LDA predicts that In2AlGaO6 in Pm (remark: doubtful: it includes the strain energy of another functional's geometry) has a mixing energy relative to InAlO3 and InGaO3 in the R3m structure of -1.682 meV/atom.